Calculated properties

Sr2HfTiO6 in Pmm2
functional: r²SCAN
volume: 13 Å³ per atom